First-principles data

formula; space group; functional; screening wavenumber [Å⁻¹]
BiK2Cl5; Pnma, no. 62; a fit to the RPA's screening (on r²SCAN's bands); 1.24